Computed values

Task: estimate the SevenNet-0 (machine-learned potential) result for TaRh2B4 in Immm (remark: doubtful: it relaxed to a cell whose proportions differ from the given one's by over 8%).
Answer: volume 9.8 Å³/atom

Q: What does r2SCAN meta-GGA give for ZnIn2GeO6 in P4/mmm?
A: The formation energy is -1.18 eV/atom.